First-principles data

monoclinic Ag$_{2}$Au$_{7}$Al$_{3}$O$_{6}$ [C2/m], (10$\bar{1}$) surface plane / r2SCAN / surface energy σ 0.96 J/m²
rhombohedral LaSiTe$_{3}$ [R$\bar{3}$], (0001) surface plane / r2SCAN / surface energy σ 0.03 J/m²